| crystal | space group | case | method | nearest C–Ru separation [angstrom] | distance from C to the nearest ideal Ru lattice site [angstrom] | jump length λ of the carbon atom [angstrom] |
|---|---|---|---|---|---|---|
| Ru | P63/mmc | C migration by the interstitial mechanism, at the highest saddle for diffusion along [001], C next to 3 Ru | r2SCAN meta-GGA | 1.84 | 1.56 | 2.13 |